{"compound": "As dangling bond (backed by one Al, one Ga and one In) with Se in place of the As near the interface of Al2O3 on As-terminated In0.5Ga0.5As(001)", "system": "depth 0.8 Å in In0.5Ga0.5As from interface 2, between its lower As-terminated (001) face and Al2O3", "method": "HSE", "remark": "one site in one model; the defect moves or rebonds away from this site; not checked against measurements", "passivation reaction energy (negative if exothermic) exchanging atoms with trigonal Se and grey As (Fermi level at mid-gap of In0.5Ga0.5As) [eV]": -0.93}